DFT results

Calculations on the (110) facet of Zr$_{5}$Al$_{3}$ (space group I4/mcm) (terminated by 2 Zr, with Al beneath) with r²SCAN yield a work function of 3.51 eV. In the lab, Zr5Al3 (phase not stated) shows a work function of 3 eV (1550 K, approximate). With r²SCAN+rVV10, we obtain for the (110) facet of LaCrSb$_{3}$ (space group Pbcm) (La-terminated, with Sb, 2 Sb, Sb and La beneath) a work function of 4.10 eV. Calculations on the (100) facet of Mg$_{5}$Rh (space group C2/m) (Mg-terminated, with Mg and MgRh beneath) with r²SCAN yield a work function of 3.02 eV. With r²SCAN, we obtain for the (11$\bar{2}$0) facet of Ni$_{2}$Ta$_{9}$S$_{6}$ (space group P$\bar{6}$2m) (terminated by half a layer of S, with TaS (out of Ta$_{2}$S), 2 Ta, half a layer of S and Ta beneath) a work function of 4.21 eV. Calculations on the (001) facet of Mg$_{4}$InSn$_{5}$ (space group P4/mmm) (terminated by half a layer of In, with Sn beneath) with r²SCAN yield a work function of 4.05 eV. With r²SCAN, we obtain for the (111) surface of B2 FeRh (space group Pm-3m) (ending in Fe over Rh) a work function of 3.95 eV. Calculations on the (0001) facet of Ca$_{2}$RhZn$_{3}$ (space group R$\bar{3}$m) (Ca-terminated, with Rh beneath) with r²SCAN yield a work function of 3.02 eV. With r²SCAN, we obtain for the (110) surface of antiperovskite Mn3PdN (space group Pm-3m) (ending in MnPdN over 2 Mn) a work function of 4.09 eV. Calculations on the (01$\bar{1}$2) facet of Y$_{2}$Co$_{3}$Ni (space group R$\bar{3}$m) (terminated by 2 Co, with Y beneath) with r²SCAN yield a work function of 3.71 eV. With r²SCAN, we obtain for the (001) surface of Sc4C2As (space group Cmcm) (ending in Sc over C) a work function of 2.92 eV. With r²SCAN, we obtain for the (011) facet of TiW (space group Amm2) (TiW-terminated, with W beneath) a work function of 3.89 eV. Calculations on the (100) facet of Mg$_{2}$CrRh$_{5}$B$_{2}$ (space group P4/mbm) (Mg-terminated, with Rh beneath) with r²SCAN yield a work function of 4.13 eV.